1. oxygen interstitial near the interface between orthorhombic Hf0.5Zr0.5O2(100) and amorphous SiO2, a-SiO2, 0.5 Å from interface 2, bonding 1 O + 1 Zr (charge 0) / 1 Hf + 1 Si + 1 Zr (charge -2): r2SCAN (remark: one site in one model; shallow levels aren't counted; the defect moves or rebonds away from this site) stable charge q for EF at the VBM of orthorhombic Hf0.5Zr0.5O2 0.00 e, q_stable at EF = E_CBM of orthorhombic Hf0.5Zr0.5O2 -2 e
2. hydrogen interstitial near the interface between orthorhombic Hf0.5Zr0.5O2(100) and amorphous Al2O3, 0.1 Å from interface 1 in a-Al2O3, bonded to 1 O for q = +1 and to 2 Al for q = -1: r2SCAN (remark: one site in one model; shallow levels aren't counted; its depth differs with its charge) stable charge q for EF at the VBM of orthorhombic Hf0.5Zr0.5O2 1 e, q_stable at EF = E_CBM of orthorhombic Hf0.5Zr0.5O2 -1 e